Compound & Theory & Remark & Step-edge exchange rate per path for adatom descent at 25 °C [s⁻¹] & Step-edge exchange rate per path for adatom descent at 100 °C [s⁻¹] & Step-edge exchange rate per path for adatom descent at 250 °C [s⁻¹] & Step-edge exchange rate per path for adatom descent at 400 °C [s⁻¹] \\
\hline
single Sb adatom at an A step (with a square microfacet) of Al(111) & transition-state theory on RPBE with r2SCAN+rVV10's prefactor & the same calculation in r2SCAN+rVV10 missed its lab check on barriers; the prefactor is assumed, and may be tenfold off & 8700 & 420000 & 3.5e+07 & 4.1e+08 \\